Calculations on PtAlSi [F-43m] with HSE06 (remark: without LO-TO splitting) yield a highest optical phonon frequency at Γ of 295 cm-1.

With r2SCAN, we obtain for Cd3Ga2 [P-3m1] a frequency of the lowest Γ-point optical mode (negative values denote imaginary frequencies) of 55.70 cm-1.

Calculations on LaPdGe₂Si [I4mm, no. 107] with MACE-MPA-0 (machine-learned potential) yield a frequency of the lowest Γ-point optical mode (negative values denote imaginary frequencies) of 86.68 cm-1.

Calculations on Rb2SnCl2Br4 [C2/m] with r2SCAN (remark: without LO-TO splitting) yield a highest optical phonon frequency at Γ of 292 cm-1.